Q: What does r2SCAN+rVV10 give for a Cu (110)/Ge4As2Te7 (0001) junction?
A: The minimum atom–atom distance between film and substrate is 2.56 Å and the interface dipole (ID) is 0.18 eV.

Q: What does r2SCAN+rVV10 with HSE06 band edges give for a Ge (110)/LaLuO3 (100) junction?
A: The valence band offset Ev(film) − Ev(substrate) is 3.54 eV and the conduction band offset Ec(film) − Ec(substrate) is -2.35 eV.

Task: estimate the r2SCAN+rVV10 result for Pnnm NiSb2(101) on Fm-3m VN(100).
Answer: ideal work of separation 1.07 J/m2, minimum atom–atom distance between film and substrate 2.78 Å and contact potential across the interface 0.91 eV

Q: What does r²SCAN give for a Ti3Be/SiO2 gate stack (remark: a learned potential made the glass)?
A: The eWF is 3.663 eV, the separated-electrode WF is 3.463 eV and the work per unit area to separate the interface without relaxation is 3.306 J/m2.

Task: estimate the r²SCAN result for ScNi2Ga on SiGe(001).
Answer: interfacial energy σ -0.07 J/m2

Q: What does r2SCAN with HSE06 band edges give for a largely disordered HfNi/HfO2 gate stack, interfacial oxygen 2 nm⁻² (remark: a learned potential made the glass; doubtful)?
A: The φBp is 4.323 eV.

Q: What does r²SCAN give for Pt2Ge in contact with ZnO (000-1)?
A: The interfacial energy σ is 1.01 J/m2.

Task: estimate the r2SCAN+rVV10 result for a TaIr3 (100)/SrO (100) junction (remark: this method failed a lab check: work of separation).
Answer: ideal work of separation 1.42 J/m2

Q: What does r2SCAN+rVV10 with HSE06 band edges give for P4/mmm MnAl(001) on Pca21 PtGeSe(010) (remark: this method failed a lab check: a barrier's change between two metals on one substrate)?
A: The φBn is 0.15 eV and the φBp is 0.75 eV.

Task: estimate the r2SCAN+rVV10 result for an InGaP2 (100) [zincblende (110)]/Si (110) junction, lattice match 3 (remark: not checked against measurements).
Answer: valence band offset Ev(film) − Ev(substrate) -0.17 eV and conduction band offset Ec(film) − Ec(substrate) 0.47 eV

Q: What does r2SCAN+rVV10 with HSE06 band edges give for the Sn (100)/SnO2 (110) interface?
A: The φBn is -0.27 eV.

Q: What does r2SCAN+rVV10 give for a monoclinic Al2O3 (100)/Al (100) junction (remark: this method missed its lab check)?
A: The film's through-thickness static dielectric constant κ is 8.13.